First-principles data

| Crystal | Symmetry | System | Theory | Remark | γ_surf [J m-2] |
|---|---|---|---|---|---|
| (100)-oriented TiNbO4 surface | I-4m2 | t_film = 7.8 Å | DFT-r2SCAN | - | 0.8 |
| rock-salt HfN | Fm-3m | (001) surface, 9.1 Å film | revPBE | doubtful: it includes the strain energy of another functional's geometry | 1.4 |
| (11-20)-oriented CoAg surface | P-6m2 | t_film = 4.1 Å | PET-OMat-S (machine-learned potential) | - | 1.2 |
| FeCo5 | P2/m | (001) surface, 12.0 Å film | EAM (force field) | - | 2.0 |
| (11-20)-oriented copper aluminum ditelluride surface | R-3m | t_film = 4.0 Å | SevenNet-l3i5 (machine-learned potential) | - | 0.0 |
| (11-20)-oriented LiNbO3-type lithium tantalate surface | - | t_film = 5.1 Å | PET-OMAD-S (machine-learned potential) | - | 1.1 |
| (110)-oriented B2 MgAu surface | - | t_film = 11.5 Å | DFT-PBE | doubtful: it includes the strain energy of another functional's geometry | 0.8 |
| (11-20)-oriented ferroelectric lithium niobate surface | R3c | t_film = 10.1 Å | DFT-PBE | doubtful: it includes the strain energy of another functional's geometry | 0.9 |